Within r2SCAN, orthorhombic SiS2 is found to have a r2SCAN λep at 0.1 e⁻/atom doping of 0.84, a logarithmic average phonon frequency ω_log at a doping of 0.1 electrons per atom in r2SCAN of 22.3 meV, a r2SCAN superconducting transition temperature from anisotropic theory with 0.1 added electrons per atom of 19.7 K and a r2SCAN superconducting Tc for n-type doping of 0.1 electrons/atom of 13.2 K.